According to hybrid DFT (HSE06), a Si atom (bonded to 4 O at 1.56 to 1.77 Å; 2.7 Å from the defect's centre; 1.2 Å into the amorphous SiO2 from the interface) at an O vacancy (charge +2; 2.9 Å into the amorphous SiO2 from the interface) in a stack of amorphous Al2O3 on amorphous SiO2 (remark: one small model of the interface) has a ground-state Si partial charge from intrinsic atomic orbitals of 1.82 e.
According to hybrid DFT (HSE06), a Si atom (bonded to 2 O at 1.65 to 1.66 Å, 1 C at 1.89 Å and 1 Si at 2.33 Å; 1.6 Å from the defect's centre; 0.7 Å into the amorphous SiO2 from the interface) at an O vacancy (charge 0; 2.0 Å into the amorphous SiO2 from the interface) in a stack of SiO2 on 4H-SiC(11-20) (remark: one small model of the interface) has a ground-state Si partial charge from intrinsic atomic orbitals of 1.13 e.
According to hybrid DFT (HSE06), a Si atom (bonded to 2 O at 1.65 to 1.68 Å, 1 N at 1.79 Å and 1 Si at 2.43 Å; 2.1 Å from the defect's centre; 1.5 Å into the amorphous Si4O5N2 from the interface) at an O vacancy with added H (charge +1; 0.1 Å into the Si from the interface) in a stack of Si4O5N2/Si(001) interface (remark: one small model of the interface) has a ground-state Si partial charge from intrinsic atomic orbitals of 1.39 e.
At the hybrid DFT (HSE06) level, a Si atom (bonded to 4 O at 1.56 to 1.87 Å; 1.6 Å from the defect's centre; 4.6 Å into the amorphous SiO2 from the interface) at an O vacancy (charge +2; 5.7 Å into the amorphous SiO2 from the interface) in a stack of (100)-oriented orthorhombic Hf0.5Zr0.5O2 on amorphous SiO2 (remark: one small model of the interface; the alloy is an ordered stand-in; includes a wider rearrangement of the stack) shows a ground-state Si partial charge from intrinsic atomic orbitals of 1.86 e.